Calculated properties

Ba3Fe3NbSi2O14 (P321) by r²SCAN+U -> mass density 4.73 g/cm^3, ΔE vs. competing phases 3 meV per atom
S$_{3}$TeTl$_{2}$ (Pnma) by DFT-r2SCAN -> magnetization M 0.0 μB/atom
YGaN2 (Pmc21) by DFT-r2SCAN -> mass density 5.37 g/cm^3, ΔE vs. competing phases 216 meV per atom, E$_{coh}$ per atom 5.22 eV per atom
OZnZr$_{3}$ (Cmcm) by phonons alone in r²SCAN, at 300 K -> mean free path of conduction electrons at 300 K with the r2SCAN meta-GGA 3.0 nm
Be$_{2}$Se$_{3}$Zn (Imm2) by r²SCAN+rVV10 -> enthalpy of formation -0.9 eV per atom
Ca$_{5}$Ir$_{6}$O$_{18}$ (Im$\bar{3}$) by DFT-r2SCAN -> magnetization M 0.1 μB/atom
Al$_{2}$SSe$_{2}$ (Cc) by DFT-HSE06 -> calculated smallest direct band-gap energy E$_{g}$,dir 3.68 eV
CsCuS$_{3}$ (C2/c) by r²SCAN+rVV10 -> compression modulus 30 GPa
Ba$_{2}$N$_{3}$Nb (C2/c) by G0W0 with spin-orbit coupling -> calculated electronic band gap 3.0 eV
MgZn3Se4 (I-42m) by HSE06 with spin-orbit coupling where it matters, averaged at 300 K, over all directions -> direction-averaged hole mass from HSE06 0.78 m_e
Sc2SnTe4 (C2/m) by r²SCAN+rVV10 -> enthalpy of formation -1.1 eV per atom
Ca3CoNb2O9 (P21/c), (010) surface by DFT-r2SCAN (remark: perhaps lowered by a distortion) -> surface energy per unit area 1.1 J m-2